First-principles data

Within r2SCAN meta-GGA, Ti₂Zn₃Sn [Pmc2₁, #26] is found to have a magnetization M of 0.00 μ_B/atom.

Within r2SCAN meta-GGA, CuIn₂Si₂N₅ [Cmc2₁, #36] is found to have a magnetization M of 0.00 μ_B/atom.